Simulation summary

DFT-r2SCAN predicts that SrAs2Se2S2 (P1) has an average distance between each Se atom and its closest neighbour of 2.400 Å.
vdW-DF-cx gives cadmium lead nitride (CdPbN2) (I-42d) a lowest optical-branch frequency at the BZ center (negative for an imaginary mode) of 77.57 cm-1.
DFT-HSE06 predicts that scandium gallium aluminum nitride (ScGaAlN3) (I4mm) (+1.6% [001] uniaxial strain) has a computed Eg^dir of 2.001 eV.
HSE06+D3 predicts that F (R-3m) (at 1 GPa) (remark: doubtful: two programs disagree under rVV10) has a computed Eg^dir of 5.891 eV.
DFT-r2SCAN gives K5H4Cl (Immm) (constrained to the Rb5H4Cl lattice) a lowest optical-branch frequency at the BZ center (negative for an imaginary mode) of 35.57 cm-1, a mean high-frequency relative permittivity of 2.398 and a directionally averaged long-wavelength refractive index of 1.548.
r²SCAN+rVV10+SOC predicts that Ca2La2IrRu3Sn4 (Fmm2) has a DOS within ~0.4 eV of EF of 0.557 states/eV per atom and an alloy formation enthalpy from the P4mm parent compounds CaLaRu2Sn2 and CaLaIr2Sn2 of -4.889 meV per atom.
DFT-PBEsol predicts that intermetallic TiV3 (Fm-3m) has a bulk modulus B0 of 171 GPa.
DFT-PBEsol predicts that intermetallic Ti6Nb4CoPd (I4/mmm) ((110) in-plane biaxial strain of +1.5%) has a (110) out-of-plane strain of -2.076 %.